Computed values

At the r²SCAN level, Al1 Ni1 (space group Pm3̄m, No. 221) (sheared along [111̄] on (112), cell otherwise free to relax) shows a length of the most stretched Ni–Al bond at 0% shear strain of 2.477 Å, a length of the most stretched Ni–Al bond at 1.4% shear strain of 2.482 Å, a length of the most stretched Ni–Al bond at 3.5% shear strain of 2.492 Å, a length of the most stretched Ni–Al bond at 7% shear strain of 2.512 Å and a length of the most stretched Ni–Al bond at 10.5% shear strain of 2.539 Å.